Simulation summary

A surface Al atom (bonded to 3 O, and to Cl of the adsorbate; 0.4 Å above the adsorbate-free surface's top heavy atom) beside reacted BCl3 (split into BCl2 (on Al and O) and Cl (on Al)) on bare α-Al2O3(0001) (coverage 0.73 per nm²) was studied in r2SCAN ΔSCF on r2SCAN+rVV10 geometries (remark: its lab check passed, but had no case like this; its calibration, in a metal, may not carry over; other products may be lower), where its Al 2p3/2 XPS peak position on a binding-energy scale zeroed at the adsorbate-free surface's vacuum level and calibrated with one measured line equals 79.47 eV. Within r2SCAN ΔSCF on r2SCAN+rVV10 geometries, a surface Al atom (bonded to 6 Ni and 4 Al; level with the surface's top heavy atom; one of 8 alike) of clean NiAl(110) surface (remark: its lab check passed, but had no case like this; its calibration, in a metal, may not carry over) is found to have an Al 2p3/2 BE (vs. EF, one-point calibration to experiment) of 72.25 eV.